First-principles data

| Crystal | Symmetry | Functional | Remark | Result | measured |
|---|---|---|---|---|---|
| Mg2GeO4 | R-3 | rigid-ion Morse (force field) | - | shear modulus (VRH average) 27.31 GPa; Young's modulus E in the Hill approximation 75.38 GPa; elastic stiffness coefficient c11 137.8 GPa; elastic stiffness coefficient c12 92.06 GPa; elastic stiffness coefficient c13 76.49 GPa; elastic stiffness coefficient c33 181.7 GPa | Mg2GeO4 (spinel, Fd-3m): shear modulus 110 GPa (single crystal, 298 K) |
| SrCdAsI | R-3m | PET-OMat-S+D3(BJ) (machine-learned potential) | - | shear modulus (VRH average) 13.50 GPa; Young's modulus E in the Hill approximation 34.19 GPa; elastic stiffness coefficient c11 57.26 GPa; elastic stiffness coefficient c12 18.22 GPa; elastic stiffness coefficient c13 11.86 GPa; elastic stiffness coefficient c33 31.84 GPa | - |
| Ta4Nb3W3 | Amm2 | PET-MAD-S 1.6 (machine-learned potential) | - | shear modulus (VRH average) 52.54 GPa; Young's modulus E in the Hill approximation 141.1 GPa; largest normal-mode wavenumber at the simulation cell's Brillouin-zone center 193.5 cm^-1; ΔH_mix relative to Ta2W3 (I4/mmm) and Ta2Nb3 (I4/mmm) 0.490 meV atom⁻¹; VRH Poisson's ratio 0.343; longitudinal wave speed c_L in a polycrystal 3.851 km/s | - |
| Co5Ni2 intermetallic | C2/m | EAM (force field) | - | shear modulus (VRH average) 95.76 GPa; Young's modulus E in the Hill approximation 250.9 GPa; VRH Poisson's ratio 0.310; longitudinal wave speed c_L in a polycrystal 6.470 km/s; polycrystalline transverse sound velocity 3.395 km/s; Debye temperature derived from elastic moduli 497.0 K | - |
| CuAl4 intermetallic | R-3m | EAM (force field) | - | shear modulus (VRH average) 41.20 GPa; Young's modulus E in the Hill approximation 109.8 GPa; elastic stiffness coefficient c11 164.3 GPa; elastic stiffness coefficient c12 82.06 GPa; elastic stiffness coefficient c13 70.75 GPa; elastic stiffness coefficient c33 211.9 GPa | - |
| ZrPd2O6 | P-31m | SevenNet-l3i5 (machine-learned potential) | - | shear modulus (VRH average) 74.77 GPa; Young's modulus E in the Hill approximation 198.0 GPa; elastic stiffness coefficient c11 309.4 GPa; elastic stiffness coefficient c12 169.9 GPa; elastic stiffness coefficient c13 142.7 GPa; elastic stiffness coefficient c33 209.6 GPa | - |
| Mg2Pt3Pd8 | P-1 | PET-MAD-S 1.6 (machine-learned potential) | - | shear modulus (VRH average) 48.02 GPa; Young's modulus E in the Hill approximation 130.8 GPa; VRH Poisson's ratio 0.362; longitudinal wave speed c_L in a polycrystal 4.206 km/s; polycrystalline transverse sound velocity 1.957 km/s; Debye temperature derived from elastic moduli 265.3 K | - |
| zirconium sulfide Zr5S4 | I4/m | MACE-MPA-0 (machine-learned potential) | - | shear modulus (VRH average) 35.06 GPa; Young's modulus E in the Hill approximation 92.55 GPa; elastic stiffness coefficient c11 109.4 GPa; elastic stiffness coefficient c12 76.75 GPa; elastic stiffness coefficient c13 57.61 GPa; elastic stiffness coefficient c33 175.6 GPa | - |
| ScCo2Al intermetallic | Pm-3m | MACE-MPA-0 (machine-learned potential) | - | shear modulus (VRH average) 75.19 GPa; Young's modulus E in the Hill approximation 194.0 GPa; elastic stiffness coefficient c11 242.0 GPa; elastic stiffness coefficient c12 110.4 GPa; elastic stiffness coefficient c44 82.19 GPa; largest normal-mode wavenumber at the simulation cell's Brillouin-zone center 317.7 cm^-1 | - |
| LaNi2Ga5 intermetallic | Immm | PET-OMat-S (machine-learned potential) | - | shear modulus (VRH average) 43.76 GPa; Young's modulus E in the Hill approximation 112.3 GPa; largest normal-mode wavenumber at the simulation cell's Brillouin-zone center 310.6 cm^-1; VRH Poisson's ratio 0.283; longitudinal wave speed c_L in a polycrystal 4.463 km/s; polycrystalline transverse sound velocity 2.454 km/s | - |
| NaBaBO3 | C2/m | GGA-PBEsol | - | shear modulus (VRH average) 30.65 GPa; Young's modulus E in the Hill approximation 80.41 GPa; VRH Poisson's ratio 0.312; longitudinal wave speed c_L in a polycrystal 4.980 km/s; polycrystalline transverse sound velocity 2.604 km/s; Debye temperature derived from elastic moduli 365.0 K | - |
| Zr3Zn2O | P4132 | MACE-MPA-0 (machine-learned potential) | - | shear modulus (VRH average) 60.72 GPa; Young's modulus E in the Hill approximation 157.0 GPa; elastic stiffness coefficient c11 202.8 GPa; elastic stiffness coefficient c12 87.70 GPa; elastic stiffness coefficient c44 62.93 GPa; VRH Poisson's ratio 0.292 | - |
| Hf5TeSe7 | Cm | MACE-MPA-0 (machine-learned potential) | - | shear modulus (VRH average) 32.81 GPa; Young's modulus E in the Hill approximation 81.80 GPa; largest normal-mode wavenumber at the simulation cell's Brillouin-zone center 206.3 cm^-1; ΔH_mix relative to Hf5Te8 (C2/m) and Hf5Se8 (C2/m) 8.383 meV atom⁻¹; VRH Poisson's ratio 0.247; longitudinal wave speed c_L in a polycrystal 3.432 km/s | - |
| PdIn2 intermetallic | Fddd | MACE-MPA-0 (machine-learned potential) | - | shear modulus (VRH average) 26.43 GPa; Young's modulus E in the Hill approximation 70.71 GPa; VRH Poisson's ratio 0.338; longitudinal wave speed c_L in a polycrystal 3.504 km/s; polycrystalline transverse sound velocity 1.735 km/s; Debye temperature derived from elastic moduli 209.5 K | - |
| SrZn2In intermetallic | R3m | PET-OMat-S (machine-learned potential) | - | shear modulus (VRH average) 20.08 GPa; Young's modulus E in the Hill approximation 51.24 GPa; elastic stiffness coefficient c11 74.80 GPa; elastic stiffness coefficient c12 30.15 GPa; elastic stiffness coefficient c13 21.57 GPa; elastic stiffness coefficient c33 53.62 GPa | - |
| W4MnCr7Ge2Si2 | Fmm2 | MACE-MPA-0 (machine-learned potential) | - | shear modulus (VRH average) 81.28 GPa; Young's modulus E in the Hill approximation 210.0 GPa; largest normal-mode wavenumber at the simulation cell's Brillouin-zone center 269.3 cm^-1; ΔH_mix relative to W2Mn4GeSi (P4/mmm) and W2Cr4GeSi (P4/mmm) -2.095 meV atom⁻¹; VRH Poisson's ratio 0.292; longitudinal wave speed c_L in a polycrystal 5.080 km/s | - |
| aluminum gallium bismuth oxide AlGaBi2O8 | Immm | GGA-PBEsol | - | shear modulus (VRH average) 81.78 GPa; Young's modulus E in the Hill approximation 212.3 GPa; largest normal-mode wavenumber at the simulation cell's Brillouin-zone center 682.5 cm^-1; ΔH_mix relative to GaBiO4 (Cmmm) and AlBiO4 (Cmmm) 1.296 meV atom⁻¹; VRH Poisson's ratio 0.298; longitudinal wave speed c_L in a polycrystal 6.080 km/s | - |
| Cd4HgSe2Te3 | R3m | Stillinger-Weber (force field) | - | shear modulus (VRH average) 21.80 GPa; Young's modulus E in the Hill approximation 56.55 GPa; elastic stiffness coefficient c11 77.69 GPa; elastic stiffness coefficient c12 31.82 GPa; elastic stiffness coefficient c13 29.47 GPa; elastic stiffness coefficient c33 81.30 GPa | - |
| TaFe2Pt intermetallic | I-4m2 | MACE-MPA-0 (machine-learned potential) | - | shear modulus (VRH average) 75.27 GPa; Young's modulus E in the Hill approximation 201.8 GPa; elastic stiffness coefficient c11 252.9 GPa; elastic stiffness coefficient c12 184.0 GPa; elastic stiffness coefficient c13 183.6 GPa; elastic stiffness coefficient c33 295.0 GPa | - |
| Ti5As2S | Pbam | PET-MAD-S 1.6 (machine-learned potential) | - | shear modulus (VRH average) 73.19 GPa; Young's modulus E in the Hill approximation 186.3 GPa; VRH Poisson's ratio 0.273; longitudinal wave speed c_L in a polycrystal 6.458 km/s; polycrystalline transverse sound velocity 3.611 km/s; Debye temperature derived from elastic moduli 479.2 K | - |
| Li6NCl3 | P-3m1 | PET-OMat-S (machine-learned potential) | - | shear modulus (VRH average) 25.76 GPa; Young's modulus E in the Hill approximation 62.93 GPa; elastic stiffness coefficient c11 77.56 GPa; elastic stiffness coefficient c12 24.52 GPa; elastic stiffness coefficient c13 15.82 GPa; elastic stiffness coefficient c33 72.73 GPa | - |
| Cu5Co2PtNi6 intermetallic | Cm | EAM (force field) | - | shear modulus (VRH average) 65.04 GPa; Young's modulus E in the Hill approximation 170.5 GPa; largest normal-mode wavenumber at the simulation cell's Brillouin-zone center 295.0 cm^-1; VRH Poisson's ratio 0.311; longitudinal wave speed c_L in a polycrystal 4.819 km/s; polycrystalline transverse sound velocity 2.526 km/s | - |
| Pt4Cu5 intermetallic | I4/mmm | MEAM (force field) | - | shear modulus (VRH average) 50.26 GPa; Young's modulus E in the Hill approximation 137.9 GPa; elastic stiffness coefficient c11 265.9 GPa; elastic stiffness coefficient c12 109.4 GPa; elastic stiffness coefficient c13 157.7 GPa; elastic stiffness coefficient c33 237.0 GPa | - |
| Zn3CdGe4N8 | P1 | SevenNet-0 (machine-learned potential) | - | shear modulus (VRH average) 75.10 GPa; Young's modulus E in the Hill approximation 194.2 GPa; largest normal-mode wavenumber at the simulation cell's Brillouin-zone center 731.3 cm^-1; ΔH_mix relative to ZnGeN2 (Pna21) and CdGeN2 (Pna21) 17.64 meV atom⁻¹; VRH Poisson's ratio 0.293; longitudinal wave speed c_L in a polycrystal 6.511 km/s | - |
| SrMn2SiGe | Cmcm | SevenNet-l3i5 (machine-learned potential) | doubtful: it relaxed to a cell whose proportions differ from the given one's by over 8% | shear modulus (VRH average) 39.65 GPa; Young's modulus E in the Hill approximation 97.44 GPa; largest normal-mode wavenumber at the simulation cell's Brillouin-zone center 329.1 cm^-1; ΔH_mix relative to SrMn2Ge2 (I4/mmm) and SrMn2Si2 (I4/mmm) -6.383 meV atom⁻¹; VRH Poisson's ratio 0.229; longitudinal wave speed c_L in a polycrystal 4.598 km/s | - |
| MgAl2Se3S | Cm | PET-OMat-S+D3(BJ) (machine-learned potential) | - | shear modulus (VRH average) 20.70 GPa; Young's modulus E in the Hill approximation 53.52 GPa; largest normal-mode wavenumber at the simulation cell's Brillouin-zone center 440.8 cm^-1; ΔH_mix relative to MgAl2Se4 (I-42m) and MgAl2S4 (I-42m) 4.156 meV atom⁻¹; VRH Poisson's ratio 0.293; longitudinal wave speed c_L in a polycrystal 4.502 km/s | - |
| CaBiO3 | R3 | GGA-PBEsol | - | shear modulus (VRH average) 43.19 GPa; Young's modulus E in the Hill approximation 113.0 GPa; elastic stiffness coefficient c11 175.2 GPa; elastic stiffness coefficient c12 94.36 GPa | - |
| Sr2Ag2NiO2Se2 | I4/mmm | CHGNet 0.3.0 (machine-learned potential) | - | shear modulus (VRH average) 14.39 GPa; Young's modulus E in the Hill approximation 39.88 GPa; elastic stiffness coefficient c11 100.9 GPa; elastic stiffness coefficient c12 62.59 GPa; elastic stiffness coefficient c13 41.33 GPa; elastic stiffness coefficient c33 61.20 GPa | - |
| AgSnBi intermetallic | R-3m | MACE-MPA-0 (machine-learned potential) | - | shear modulus (VRH average) 7.55 GPa; Young's modulus E in the Hill approximation 20.79 GPa; elastic stiffness coefficient c11 35.21 GPa; elastic stiffness coefficient c12 26.09 GPa; elastic stiffness coefficient c13 23.00 GPa; elastic stiffness coefficient c33 40.17 GPa | - |
| Cd4SeTe2S | Pm | Stillinger-Weber (force field) | - | shear modulus (VRH average) 25.29 GPa; Young's modulus E in the Hill approximation 64.59 GPa; largest normal-mode wavenumber at the simulation cell's Brillouin-zone center 337.9 cm^-1; ΔH_mix relative to Cd4SeTe3 (Amm2) and Cd4SeS3 (Amm2) 26.82 meV atom⁻¹; VRH Poisson's ratio 0.277; longitudinal wave speed c_L in a polycrystal 3.806 km/s | - |
| copper bismuth oxide Cu2BiO4 | I41/a | SevenNet-0 (machine-learned potential) | - | shear modulus (VRH average) 39.11 GPa; Young's modulus E in the Hill approximation 106.8 GPa; elastic stiffness coefficient c11 167.7 GPa; elastic stiffness coefficient c12 97.06 GPa; elastic stiffness coefficient c13 103.1 GPa; elastic stiffness coefficient c33 282.5 GPa | - |
| RhNi4Cu15 intermetallic | P4/mmm | MACE-MPA-0 (machine-learned potential) | - | shear modulus (VRH average) 54.89 GPa; Young's modulus E in the Hill approximation 145.9 GPa; elastic stiffness coefficient c11 176.3 GPa; elastic stiffness coefficient c12 123.9 GPa; elastic stiffness coefficient c13 126.2 GPa; elastic stiffness coefficient c33 173.1 GPa | - |